Simulation summary

hexagonal TaN (tantalum mononitride) in P$\bar{6}$m2, no. 187, cleavage along a (10$\bar{1}$0) plane doped with Pt at Ta sites, WC prototype, Pt coverage 2.95 nm⁻², i.e. 1 Pt per 4 primitive in-plane cells, charge-neutral supercell, cut through an interplanar gap of 1.70 Å, one face N-terminated and the other Ta-terminated; RPBE on rescaled r2SCAN geometries (remark: not checked against measurements; may be of another magnetic state; the clean faces are a reconstruction, which may need heat to form); change in the relaxed work of separation per Pt atom (its segregation energy from the crystal to the new surface, negative if it embrittles): -1.33 eV; relative change in the relaxed work of separation (from the pure crystal's): -21.2 %; relaxed work of separation (both faces together): 2.30 J/m²